MnIr3 (11-20) surface in No. 187, 4.0 Å thick / DFT-LDA (remark: doubtful: it includes the strain energy of another functional's geometry) / surface energy: 3.97 J/m²
Mn2CoAl3 in P4/mmm, Cd substituting for Al (12-fold site), 1 in 12 / GGA-PBEsol / substitution energy: 1.50 eV